compound & system & method & remark & result \\
\hline
methyl-terminated amorphous SiO2 with residual OH (2.8 Si-CH3 and 1.4 OH per nm²), a model of SiOCH & reaction O-H* + SiH3(NiPr2) → O-SiH2(NiPr2)* + H2 (SiH3(NiPr2) = (diisopropylamino)silane), 1.45 nm² periodic slab, gas held at 10 Pa & transition-state theory on HSE06-D3(BJ)//r2SCAN+rVV10 & r2SCAN+rVV10 missed its lab check on sticking probabilities; one patch of a glass that a learned potential made; the slab may have a lower form; with estimated vibrations & log10 of the net rate per site in s⁻¹, ignoring competing reactions (150 °C) -12.2; log10 of the net rate per site in s⁻¹, ignoring competing reactions (250 °C) -10.5; log10 of the net rate per site in s⁻¹, ignoring competing reactions (350 °C) -9.2; log10 of the net rate per site in s⁻¹, ignoring competing reactions (450 °C) -8.3 \\
a-Al2O3 (7.2 OH/nm²) & reaction Mo(MeCp)(CO)2(NO) → Mo(MeCp)(CO)(NO)* + CO (Mo(MeCp)(CO)2(NO) = dicarbonyl(methylcyclopentadienyl)(nitrosyl)molybdenum) at a full inhibitor layer of bis(dimethylamino)dimethylsilane (bound by SiMe2(NMe2)2 + H* → SiC4H12N* + C2H7N; 1.8 per nm²), 1.11 nm² periodic slab, gas held at 10 Pa & transition-state theory on HSE06-D3(BJ)//r2SCAN+rVV10 & not checked against measurements; an unconfirmed saddle; one patch of a glass that a learned potential made; the slab has a lower form; with estimated vibrations & log10 of the net rate per site in s⁻¹, ignoring competing reactions (150 °C) -20.4; log10 of the net rate per site in s⁻¹, ignoring competing reactions (250 °C) -17.0; log10 of the net rate per site in s⁻¹, ignoring competing reactions (350 °C) -14.7 \\
amorphous Si3N4 with 4.3 NH2 and 4.3 NH per nm² & reaction N-H* + IMe → N* and (IMe·H)* (IMe = 1,3-dimethylimidazol-2-ylidene), 1.16 nm² cell, gas at 10 Pa & transition-state theory on r2SCAN+rVV10 & this method missed its lab check on sticking probabilities; its edge-sharing tetrahedra may be unusually reactive; one patch of a glass that a learned potential made; the product can fall back, so it assumes a further step that takes 1 s; the slab has a lower form & log10 of the net rate per site in s⁻¹, ignoring competing reactions (150 °C) -7.9; log10 of the net rate per site in s⁻¹, ignoring competing reactions (250 °C) -9.0; log10 of the net rate per site in s⁻¹, ignoring competing reactions (350 °C) -9.7; log10 of the net rate per site in s⁻¹, ignoring competing reactions (450 °C) -10.3 \\
bare Ru(0001) & reaction Hf(NMe2)4 → Hf(NMe2)3* + NMe2* (Hf(NMe2)4 = tetrakis(dimethylamido)hafnium) at a full inhibitor layer of butanoic acid (bound by nPrCOOH → C4H7O2* + ½ H2; 6.3 per nm²), less one molecule per cell,, 1.57 nm² cell, gas at 10 Pa & transition-state theory on r2SCAN+rVV10 & not checked against measurements; from a constrained structure, not a true saddle; the final products' energy is unknown; with estimated vibrations & log10 of the net rate per site in s⁻¹, ignoring competing reactions (150 °C) -52.2; log10 of the net rate per site in s⁻¹, ignoring competing reactions (250 °C) -43.5; log10 of the net rate per site in s⁻¹, ignoring competing reactions (350 °C) -37.6 \\
bare (110) face of tungsten & reaction Ru(tmm)(CO)3 → C7H5O3Ru* + H* (by C-H scission; Ru(tmm)(CO)3 = tricarbonyl(trimethylenemethane)ruthenium) at a full inhibitor layer of 3-hexyne (bound by hexyne → C6H9* + ½ H2; 3.4 per nm²), less one molecule per cell,, 1.48 nm² periodic slab, gas held at 10 Pa & transition-state theory on optB88-vdW//r2SCAN+rVV10 & not checked against measurements; assumes that the H is carried off; with estimated vibrations & log10 of the net rate per site in s⁻¹, ignoring competing reactions (150 °C) -0.8; log10 of the net rate per site in s⁻¹, ignoring competing reactions (250 °C) -1.3; log10 of the net rate per site in s⁻¹, ignoring competing reactions (350 °C) -1.6 \\
a-HfO2 (6.7 OH/nm²) & reaction [C5H7O2]* + Ru(tmm)(CO)3 → [C5H7O2]Ru(tmm)(CO)2* + CO (Ru(tmm)(CO)3 = tricarbonyl(trimethylenemethane)ruthenium) at a full inhibitor layer of acetylacetone (enol) (bound by Hacac + OH* → C5H7O2* + H2O; 3.3 per nm²), 1.19 nm² periodic slab, gas held at 10 Pa & transition-state theory on optB88-vdW//r2SCAN+rVV10 & not checked against measurements; one patch of a glass that a learned potential made; with estimated vibrations & log10 of the net rate per site in s⁻¹, ignoring competing reactions (150 °C) -18.8; log10 of the net rate per site in s⁻¹, ignoring competing reactions (250 °C) -15.3; log10 of the net rate per site in s⁻¹, ignoring competing reactions (350 °C) -12.9 \\